DFT results

When NbGa2 in P6/mmm is calculated with PBE, the electronic DOS in a window of about ±0.2 eV centered on the Fermi energy is 0.544 states/eV per atom and the mean Fermi velocity ⟨v$_F$⟩ is 4.359 10⁵ m/s. We ran LDA (VWN) on RbIn in Fd$\bar{3}$m (remark: doubtful) and found that its electronic DOS in a window of about ±0.2 eV centered on the Fermi energy is 0.184 states/eV per atom.